DFT results

DFT (PBEsol) gives BeCd2SSe2 (Imm2) a transverse speed of sound in a polycrystal of 2.016 km/s and an elastic Debye temperature of 237.8 K.